Calculated properties

The recoil ejection of Ti from the surface of TiN(100) with each replaced N exchanged for 2 O, 5.6 per nm², starting from the bare surface (kick along the outward normal to the Ti atom, which has 1 Ti-N and 4 Ti-O bonds to the surface and is outermost, 0.71 nm² cell at 0 K) was studied in r2SCAN molecular dynamics (remark: not checked against measurements; the free atom's calculated spin isn't the real one's), where its estimated outward translational energy of the desorbed Ti atom after a recoil of 14.67 eV equals 0.35 eV.